NiSi thermal ALD recipe (first pulse: Ni(acac)2, second pulse: Si2H6, substrate: Ni/Si-terminated NiSi(111)), doses: 10 Pa for 2 s then 100 Pa for 10 s, with 5 s purges, acac: acetylacetonate by a mean-field microkinetic model on r2SCAN+rVV10//rev-vdW-DF2 (worse than guessing on published processes) (remark: this model missed its lab check; growth from the precursor alone may be false; the model has no sink for the precursor's carbon, so any that stays limits growth; saturation is unsure, as dense layers rebuild the surface; no growth of NiSi, with solid SiO2 favoured; that may be false, as this functional puts deposition too far uphill) → net per-cycle Ni growth at 100 °C 0.00 atoms/nm², net per-cycle Si growth at 100 °C 0.00 atoms/nm², net per-cycle Ni growth at 200 °C 0.00 atoms/nm², net per-cycle Si growth at 200 °C 0.00 atoms/nm²
thermal ALD of Ni2Si on Ni-terminated δ-Ni2Si(100) (axes b < a < c) from Ni(PF3)4, then Si3H8, doses: 10 Pa for 2 s then 100 Pa for 10 s, with 5 s purges by a mean-field microkinetic model on r2SCAN+rVV10//rev-vdW-DF2 (worse than guessing on published processes) (remark: this model missed its lab check; growth from the precursor alone may be false; saturation is unsure, as dense layers rebuild the surface; unlimited, CVD-like growth from an endless supply of gas, off the film's composition) → net per-cycle Ni growth at 100 °C 0.37 atoms/nm², net per-cycle Si growth at 100 °C 0.74 atoms/nm², net per-cycle Ni growth at 200 °C 0.92 atoms/nm², net per-cycle Si growth at 200 °C 1.8 atoms/nm², net per-cycle Ni growth at 300 °C 0.62 atoms/nm², net per-cycle Si growth at 300 °C 1.2 atoms/nm²